Calculated properties

double perovskite strontium aluminum niobate, Ga at the Al position (GaAl), 1/4 substitution / HSE (remark: doubtful: it includes the strain energy of another functional's geometry) / substitution energy: 3.2 eV
rhombohedral Sb₄Te₃ [R3̄m, No. 166], P at the Te position (PTe) (3-fold site), 1/12 substitution / BEEF-vdW / substitution energy: 0.6 eV
monoclinic CaIrO₄ [P2₁/c, No. 14], Pt at the Ir position (PtIr), 1/4 substitution / r²SCAN / substitution energy: 1.5 eV
trigonal TaNbW₄ [P3̄m1, No. 164], Zr at the Ta position (ZrTa), 1/6 substitution / r2SCAN+SOC (remark: doubtful: it includes the strain energy of another functional's geometry) / substitution energy: 0.8 eV
B2 NiAl [Pm-3m], Ir substituting for Al, 1 in 16 / MACE-MPA-0 (machine-learned potential) / substitution energy: 1.2 eV
tetragonal HfTi₂NbN₄ [P4mm, No. 99], B at the N position (BN) (next to 1 Hf, 4 Nb and 1 Ti), 1/16 substitution / GGA-PBEsol (remark: doubtful) / substitution energy: 1.6 eV
trigonal MgLaNi₂P₂ [P3̄m1, No. 164], Li at the Mg position (LiMg), 1/4 substitution / HSE / substitution energy: 0.0 eV
cubic TcSi [P2₁3, No. 198], Pb at the Si position (PbSi), 1/16 substitution / HSE / substitution energy: 3.8 eV
trigonal In₃Al₃P₄As₂ [P3m1, No. 156], N at the P position (NP) (site 4 of 4), 1/12 substitution / HSE / substitution energy: 0.7 eV
MgZn4O5 [Immm], Al substituting for Zn (site 1 of 2), 1 in 20 / r2SCAN+SOC / substitution energy: -2.1 eV
K2ScBiTe4 [P2/m], I substituting for Te (next to 2 Bi, 3 K and 1 Sc), 1 in 16 / r2SCAN+SOC (remark: doubtful: it includes the strain energy of another functional's geometry) / substitution energy: -0.1 eV
rhombohedral Ca₄NiO₆ [R3̄c, No. 167], Pt at the Ni position (PtNi), 1/4 substitution / r²SCAN / substitution energy: 0.7 eV
orthorhombic Mn₃Fe₆Pt₂Pd [Pmm2, No. 25], Au at the Pt position (AuPt) (next to 6 Fe, 6 Mn, 1 Pd and 1 Pt), 1/4 substitution / GGA-PBEsol / substitution energy: 0.9 eV
WRuNi2 [I-4m2], Fe substituting for Ru, 1 in 8 / SevenNet-0 (machine-learned potential) / substitution energy: 0.0 eV
tetragonal NbPd₂Al₃ [P4/mmm, No. 123], Hf at the Nb position (HfNb), 1/4 substitution / DFT-LDA (remark: doubtful: it includes the strain energy of another functional's geometry) / substitution energy: -0.3 eV
triclinic Cs₄FeO₃ [P1̄, No. 2], Ga at the Fe position (GaFe), 1/4 substitution / GGA-PBEsol / substitution energy: -0.5 eV
fluorite-type americium dioxide, P at the O position (PO), 1/16 substitution / r²SCAN / substitution energy: 7.2 eV
rhombohedral Nb₂Cr₃Co [R3̄m, No. 166], Ni at the Co position (NiCo), 1/4 substitution / HSE (remark: doubtful: a missing or small moment may come from starting with too little spin, or none) / substitution energy: -0.6 eV
V5S8 [C2/m], Zr substituting for V (site 1 of 3), 1 in 10 / MACE-MPA-0 (machine-learned potential) / substitution energy: -1.3 eV
stannite Cu2HgGeS4 [I-42m], Zn substituting for Cu, 1 in 8 / SevenNet-0 (machine-learned potential) / substitution energy: -0.6 eV
rhombohedral Mg₃Ni₅O₈ [R3̄m, No. 166], Cr at the Ni position (CrNi) (site 1 of 3), 1/10 substitution / GGA-PBEsol (remark: not the ground state; doubtful: the cells may be in different spin or electronic states, so their differences needn't come from the stated change) / substitution energy: -1.1 eV
trigonal CV₂ [P3̄m1, No. 164], Mg at the vanadium position (Mg_{V}), 1/18 substitution / GGA-PBEsol / substitution energy: 2.5 eV
tetragonal TaMoN [P4/nmm, No. 129], La at the Ta position (LaTa), 1/8 substitution / GGA-PBEsol / substitution energy: 1.7 eV
cadmium telluride, Zr at the Cd position (ZrCd), 1/16 substitution / DFT-LDA / substitution energy: 1.1 eV